Simulation summary

- NbW (Fd-3m, cubic), (111) surface, slab thickness = 11.1 Å: HISS work function φ 3.5 eV
- Zr<sub>4</sub>C<sub>2</sub>SbS (P-6m2, hexagonal), (11-20) surface, slab thickness = 6.8 Å: r2SCAN+SOC work function φ 3.6 eV
- CoPdSi<sub>4</sub> (R-3m, rhombohedral), (11-20) surface, slab thickness = 5.8 Å: PBEsol (remark: doubtful: the cell's symmetry or starting geometry may have kept it from a lower structure) work function φ 4.9 eV
- TaNbCrRu (P4mm, tetragonal), (110) surface, slab thickness = 8.7 Å: PBEsol work function φ 4.6 eV
- ZrTaSi (P4/nmm, tetragonal), (100) surface, slab thickness = 9.5 Å: HSE06 work function φ 4.0 eV
- RhPdZnGa (F-43m, cubic), (110) surface, slab thickness = 4.2 Å: vdW-DF3-opt1 work function φ 4.9 eV
- Nb<sub>2</sub>Au, (100)-cut slab, approximately 8 Å thick: AM05 work function φ 3.3 eV
- Al5Si (P-62m), (10-10) surface, 8.4 Å film: r2SCAN work function φ 4.2 eV
- MnFeNi<sub>2</sub> (R3m, rhombohedral), (11-20) surface, slab thickness = 7.3 Å: optPBE-vdW (remark: doubtful) work function φ 4.5 eV
- Ir<sub>3</sub>Pt (P4/mmm, tetragonal), (110) surface, slab thickness = 5.8 Å: HSE06 work function φ 5.5 eV
- Zr<sub>2</sub>CuSi<sub>4</sub> (Cmcm, orthorhombic), (001) surface, slab thickness = 9.2 Å: r2SCAN+D3(BJ)-ATM work function φ 4.4 eV
- TaWMo (Fmm2), (100) surface, 7.9 Å film: r2SCAN work function φ 4.1 eV
- Ta<sub>4</sub>RhCo (P4/mcc, tetragonal), (101) surface, slab thickness = 3.9 Å: r2SCAN work function φ 4.1 eV
- CaIr2SiGe (I4mm), (100) surface, 4.1 Å film: r2SCAN work function φ 4.4 eV
- Mn2Au3Al (P4mm), (110) surface, 4.8 Å film: r2SCAN work function φ 4.6 eV
- SrIn<sub>5</sub> (P6/mmm, hexagonal), (11-20) surface, slab thickness = 10.3 Å: TM work function φ 3.6 eV